First-principles data

r2SCAN predicts that Ta3Al2C (space group P4132) (at 600 K) (remark: metallic, and in good metals electrons carry most of the heat; by r2SCAN, their part is 10 W/(m K) at 300 K; the lattice part leaves out scattering by electrons, so may be too high) has a κ_lat of 5.6 W/(m K), a κL (isotopically pure) of 5.6 W/(m K), a lattice thermal conductivity at a crystallite size of 100 nm of 3.4 W/(m K), a phonon thermal diffusivity Dph of 2.1 mm²/s, a CV per unit volume of 2.69 MJ/(m³ K) and a heat-capacity-weighted phonon–phonon linewidth in per cent of frequency of 1.6.